With rev-vdW-DF2, we obtain for a sheet of Sb2S2Te in R-3m (3 layers) a VBM depth below vacuum of 5.90 eV.
Calculations on the (11-20) surface of RbNaHg2Br6 in R-3 (14.2 Å film) with HSE (remark: doubtful: the cells may differ in a second way, such as a distortion that only some of them made, so their differences needn't come from the stated change) yield a VBM depth below vacuum of 7.56 eV.
With r²SCAN, we obtain for HfTiNi₂Si₂(11-20) surface in R3m, rhombohedral (d_slab = 9.9 Å) a VBM depth below vacuum of 4.12 eV.
With WC, we obtain for Zn₂WO₄(001) surface in C2/c, monoclinic (d_slab = 8.7 Å) (remark: doubtful: the cells may differ in a second way, such as a distortion that only some of them made, so their differences needn't come from the stated change) a VBM depth below vacuum of 4.89 eV.
With HSE, we obtain for a (001)-cut slab of Pb₃S₂Br₂ (roughly 8 angstroms thick, using the ordered phase's crystallographic axes, outermost bromine atoms replaced by chlorine) a VBM depth below vacuum of 5.85 eV.
With HSE, we obtain for SrYCuSe₃(010) surface in P2₁/m, monoclinic (d_slab = 8.1 Å) a VBM depth below vacuum of 5.49 eV.
Calculations on an ultrathin sheet of TiSn₃S₈ in P2/m, monoclinic (1 layer thick) with r²SCAN yield a VBM depth below vacuum of 6.76 eV.
Calculations on BaZnP(100) surface in C2/m, monoclinic (d_slab = 11.4 Å) with HSE (remark: doubtful: this k-mesh is coarse for a metal) yield a VBM depth below vacuum of 3.29 eV.
Calculations on SrSn₂Te₃(11-20) surface in P-3m1, trigonal (d_slab = 9.0 Å) with GGA-PBEsol yield a VBM depth below vacuum of 4.31 eV.
With r2SCAN+rVV10, we obtain for LiC₂HO₂(010) surface in P-1, triclinic (d_slab = 9.4 Å) a VBM depth below vacuum of 6.62 eV.
Calculations on the (100) surface of Rb2CuAuCl6 in I4/mmm (14.0 Å film) with LDA yield a VBM depth below vacuum of 6.21 eV.
With MS-PBEl, we obtain for HfWO₄(110) surface in I4₁md, tetragonal (d_slab = 9.6 Å) a VBM depth below vacuum of 4.07 eV.
With GGA-PBEsol, we obtain for a sheet of HgSe a VBM depth below vacuum of 5.07 eV.
With r²SCAN, we obtain for BaZrN₂(100) surface in P4/nmm, tetragonal (d_slab = 4.1 Å) a VBM depth below vacuum of 2.82 eV.
When SnO2 (P42/mnm) is measured, the ionisation energy is 8.6 eV. With LDA, we obtain for the (100) surface of SnO2 in Pnma (9.2 Å film) a VBM depth below vacuum of 7.27 eV.
Calculations on a sheet of Ge4SSe3 with GGA-PBEsol yield a VBM depth below vacuum of 4.38 eV.
Calculations on the (110) face of Al₂Se₃ (aluminum selenide) in Imm2, orthorhombic (d_slab = 18.1 Å) with HSE03 yield a VBM depth below vacuum of 6.67 eV.
Calculations on Sr₂ZnNAs(010) surface in P2₁/m, monoclinic (d_slab = 6.0 Å) with MS-PBEl yield a VBM depth below vacuum of 3.46 eV.
Calculations on the (100) face of Rb₂CrCl₄ (rubidium tetrachlorochromate(II)) in I4/mmm, tetragonal (d_slab = 7.4 Å) with HSE12s yield a VBM depth below vacuum of 5.37 eV.
With HISS, we obtain for the (110) face of La₂Ti₂O₇ (lanthanum dititanate) in C2/m, monoclinic (d_slab = 11.6 Å) a VBM depth below vacuum of 7.62 eV.
With GGA-PBEsol, we obtain for Ag₂SiS₃(100) surface in Cmc2₁, orthorhombic (d_slab = 11.4 Å) a VBM depth below vacuum of 5.72 eV.
Calculations on a sheet of MgWO4 in C2/c (1 layer) with rev-vdW-DF2 yield a VBM depth below vacuum of 8.58 eV.
Calculations on the (010) face of CdGeN₂ (cadmium germanium nitride) in Pna2₁, orthorhombic (d_slab = 10.3 Å) with GGA-PBEsol yield a VBM depth below vacuum of 5.87 eV.
Calculations on gallium incorporated on the boron sublattice in a sheet of AgBSe₂ (1 out of 8) with HSE (remark: doubtful) yield a VBM depth below vacuum of 6.09 eV.
Calculations on InAlAsSb(11-20) surface in R3m, rhombohedral (d_slab = 4.3 Å) with HSE yield a VBM depth below vacuum of 5.56 eV.
With HSE, we obtain for InGaPSb(100) surface in Pmm2, orthorhombic (d_slab = 14.7 Å) a VBM depth below vacuum of 4.80 eV.
With LDA, we obtain for the (11-20) surface of Mg2Cd3S4Se in R3m (6.2 Å film) a VBM depth below vacuum of 5.89 eV.
Calculations on the (100) surface of La2SnSe5 in Pbam (8.1 Å film) with GGA-PBEsol yield a VBM depth below vacuum of 5.79 eV.
Calculations on Bi₂Si₂O₇(110) surface in C2/m, monoclinic (d_slab = 16.7 Å) with HSE yield a VBM depth below vacuum of 7.01 eV.
Calculations on an ultrathin sheet of SnPtO₄ in C2/m, monoclinic (2 ML) with r2SCAN+D3(BJ) yield a VBM depth below vacuum of 7.68 eV.
With TASK, we obtain for SrSi2-type barium disilicide(001) surface (d_slab = 5.0 Å) a VBM depth below vacuum of 2.62 eV.
Calculations on TlCrOsO₆(11-20) surface in P312, trigonal (d_slab = 7.6 Å) with EV93 yield a VBM depth below vacuum of 5.65 eV.